cubic Laves phase Co2Ti, substitutional tantalum impurity at the cobalt site (Ta_Co), sublattice concentration 1/16; N12; density of states within about 0.4 eV of the Fermi level 1.423 states/eV per atom
Rh4Ir5(100) slab in I4/mmm, film 4.0 angstroms in thickness; r²SCAN+SOC; work function 4.52 eV